First-principles data

pre-perovskite PbTiO3 (space group I4/m)
functional: r2SCAN meta-GGA
strongest Raman line: 295 cm-1
strongest Raman line percent of area: 21
strongest Raman line efficiency: 560 ×10⁻⁹ per cm per sr
total Raman efficiency: 2700 ×10⁻⁹ per cm per sr
mean electronic permittivity: 5.31
experimental value: PbTiO3 (P4mm): electronic permittivity 7 (300 K)

tetragonal Cu4HfTe4 (copper hafnium telluride) (space group I-42m), valence-band holes
functional: HSE06 with spin–orbit coupling
Seebeck coefficient at 900 K (doping 1e+18 per cm³): 731 μV/K
Seebeck coefficient at 900 K (doping 1e+19 per cm³): 533 μV/K
Seebeck coefficient at 900 K (doping 1e+20 per cm³): 340 μV/K
Seebeck coefficient at 900 K (doping 1e+21 per cm³): 164 μV/K

La2O2Se (space group P63/mmc)
functional: r2SCAN meta-GGA
nearest neighbours (La–O): 2.42 Å
nearest neighbours (La–Se): 3.16 Å

monoclinic Ca2 O6 Rh1 Sb1 (space group P2_1/c)
functional: r2SCAN meta-GGA
mean phonon frequency (Ca): 224 cm-1
mean phonon frequency (Rh): 242 cm-1
mean phonon frequency (Sb): 241 cm-1
mean phonon frequency (O): 432 cm-1